Simulation summary

Zr₄CoGa [P4/mcc] was studied in DFT-PBEsol, where its density of states within about 0.4 eV of the Fermi level equals 1.258 states/eV per atom. Within DFT-r2SCAN, neutral Ptᵢ in Hf₂PtAl₂ [P4/mbm] (40-site supercell) is found to have a density of states within about 0.4 eV of the Fermi level of 0.302 states/eV per atom. Within DFT-PBEsol, Bi_Sn in Mg₇InSn₂ [I4/mmm] (10% Bi substitution) is found to have a density of states within about 0.4 eV of the Fermi level of 0.290 states/eV per atom. Within DFT-HSE06, Si_Al (site 3 of 7) in CuAl₃ [P-3m1] (2.08% Si substitution) (remark: doubtful: differences from other cells or methods may come from unequal k-meshes, smearings or other settings) is found to have a density of states within about 0.4 eV of the Fermi level of 0.302 states/eV per atom. Within DFT-HSE06, a neutral Ta vacancy (site 1 of 3) in Ta5W3 [P4/mmm] (32-atom cell) is found to have a density of states within about 0.4 eV of the Fermi level of 0.786 states/eV per atom. Within DFT-PBEsol, Pb substituting for Sn in YRh2Sn [P4/mmm] (1 in 8) is found to have a density of states within about 0.4 eV of the Fermi level of 0.589 states/eV per atom. Within rev-vdW-DF2, neutral Mo_W in ordered W₀.₅Mo₁.₅N [P-4m2] (24-site supercell) is found to have a density of states within about 0.4 eV of the Fermi level of 0.613 states/eV per atom. Within DFT-r2SCAN, Hf_Y in YSc₂ [P-3m1] (1 in every 9 substituted) is found to have a density of states within about 0.4 eV of the Fermi level of 1.638 states/eV per atom.